When substitutional Pd neighboring H in an interstitial position (Pd_Si–H_i) in diamond cubic Si (charge 0, spin 1/2, about C1 symmetry, nucleus: Pd with 1 H at 1.66 Å and 4 Si at 2.33 to 2.44 Å, part of the defect, 2.41 Å from the atom with the most spin) is calculated with DD-PBE0 on HSE06 geometries, the net spin on the atom (in its Voronoi cell) is 0.174 electrons.

We ran r²SCAN on HSE06 geometries on a Cu-on-Si substitution (Cu_Si) in 4H-SiC (space group P63mc) (4H polytype, charge -1, spin 1, on the hexagonal site of Si, about C3v symmetry, nucleus: Si with 4 C at 1.84 to 1.90 Å, 3.14 Å from the atom with the most spin, mean of 3 alike) (remark: not fully relaxed) and found that its net spin on the atom (in its Voronoi cell) is 0.001 electrons.

We ran r²SCAN on HSE06 geometries on a C-on-O substitution (C_O) in baddeleyite-type HfO2 (charge +1, spin 1/2, on the O site with 3 Hf at a mean 2.08 Å, about C1 symmetry, nucleus: Hf with 7 O at 2.04 to 2.24 Å, 3.14 Å from the atom with the most spin) and found that its net spin on the atom (in its Voronoi cell) is 0.011 electrons.

We ran HSE06 hybrid DFT on Ga on Si's site next to P on Si's site in α-quartz SiO2 (space group P3221) (charge -1, spin 1/2, about C1 symmetry, nucleus: P with 4 O at 1.54 to 1.70 Å, part of the defect and with the most spin) (remark: this charge is never the stable one) and found that its net spin on the atom (in its Voronoi cell) is 0.524 electrons, its net s spin on the atom (in its PAW sphere) is 0.141 electrons, its net p spin on the atom (in its PAW sphere) is 0.178 electrons and its net d spin on the atom (in its PAW sphere) is 0.038 electrons.

When P on N's site in beta-Si3N4 (space group P63/m) (charge +1, spin 1/2, on the N site with 3 Si at a mean 1.73 Å, about C3h symmetry, nucleus: Si with 3 N at 1.70 to 1.71 Å and 1 P at 2.12 Å, 2.12 Å from the atom with the most spin, mean of 3 alike) is calculated with r²SCAN on HSE06 geometries (remark: this charge is never the stable one), the net spin on the atom (in its Voronoi cell) is 0.008 electrons.